We ran r2SCAN ΔSCF on r2SCAN+rVV10 geometries on a C atom (in C2H4O; bonded to H, O and C, and to N of the surface) of reacted MeCHO (inserted into a surface Si-N bond) on a-Si3N4 surface at coverages of 4.3 nm⁻² for NH2 and 4.3 nm⁻² for NH (adsorbed at an areal density of 0.86/nm²) (remark: not checked against measurements; one small patch, and a learned potential made the glass; the surface is metastable, as it has a lower form; other products may be lower) and found that its core-level C 1s binding-energy shift (relative to C bonded to H, O and C in gaseous MeCHO) is -2.98 eV, its initial-state part of the C 1s shift (relative to C bonded to H, O and C in gaseous MeCHO) is -0.99 eV and its final-state (screening) part of the C 1s shift (relative to C bonded to H, O and C in gaseous MeCHO) is -1.99 eV.
We ran HSE06 on an Os atom occupying a Hf lattice site (Os_Hf) in monoclinic hafnium oxide (total spin moment of 2 μB in the 0 charge state and 1 μB in the -1 charge state) (remark: the host also self-traps holes; from an extrapolated curve; such barriers missed their lab check, and real ones can be far lower) and found that its classical hole capture barrier at charge -1 from the configuration coordinate diagram is 2.35 eV.
We ran HSE06 on a C atom occupying an O lattice site (C_O) in quartz (silica) (P3_221) (total spin moment of 1 μB in the +1 charge state and 2 μB in the 0 charge state, with a metastable structure in the 0 charge state) (remark: one charge is never the lowest (negative U)) and found that its mass-weighted displacement ΔQ between charge states +1 and 0 is 10.72 amu^½ Å and its largest atom displacement on changing charge state, +1/0 is 0.83 Å.
When randomly placed O atoms on N sites in ditantalum nitride (P-3m1) (mean over directions with stationary atoms, defect-to-lattice-site ratio 3.0:100, or 9% of the nitrogen positions) is calculated with PBEsol + Kubo-Greenwood (remark: not checked against measurements; over 15% unsure, as the sampled cells differ; the extrapolation to zero broadening is over 20% unsure), the residual (zero-temperature) resistivity is 15.0 μΩ-cm and the specific residual resistivity of the defects ρ_0/c is 5.0 μΩ cm per % of sites.
We ran rev-vdW-DF2 on the conversion of star-type C4* to CCC* by loss of C* on the (111) face of Rh (star-C4: three bare carbon atoms around a fourth) (remark: not checked against measurements) and found that its reaction energy at infinite separation of the adsorbed species is -0.65 eV.
We ran PBE0-D3(BJ)//ωB97X-D3(BJ) on the gas-phase dissociative electron attachment e⁻ + GaH2(NMe2) → GaH2 + NMe2⁻ (remark: not checked against measurements) and found that its thermochemical threshold at 0 K is 2.89 eV.
We ran r²SCAN on O_i defect in amorphous In-Ga-Zn oxide, cation ratio In:Ga:Zn = 3:1:1 (at a site where it rests at charge 0 as a peroxide ion, with O bonded to Zn at 2.00 Å, In at 2.19 Å, In at 2.21 Å, and O bonded to In at 2.33 Å, In at 2.42 Å, Zn at 2.50 Å, In at 2.55 Å) (remark: a learned potential made the glass; not checked against measurements, and a related check on crystals missed; a single hole may be bound too weakly; one site in one model) and found that its transition level ε(0/−) measured down from the CBM is 0.51 eV, its transition level ε(−/2−) measured down from the CBM is 0.44 eV, its transition level ε(0/−) measured from the VBM is 0.55 eV and its transition level ε(−/2−) measured from the VBM is 0.62 eV.
When the CH2NH* → CH2* + NH* step on ruthenium/silicon-terminated CsCl-type RuSi(110) is calculated with harmonic transition-state theory on r2SCAN+rVV10//rev-vdW-DF2 (remark: the same calculation in rev-vdW-DF2 missed its lab check on barriers), the log10 of the forward rate constant in s⁻¹ at 200 °C is -1.1, the log10 of the forward rate constant in s⁻¹ at 300 °C is 1.5, the log10 of the forward rate constant in s⁻¹ at 400 °C is 3.3, the log10 of the reverse reaction rate per site in s⁻¹ at unit coverages and 300 °C is -0.6 and the log10 of the reactive uptake coefficient per gas-surface collision at T = 300 °C is -4.9.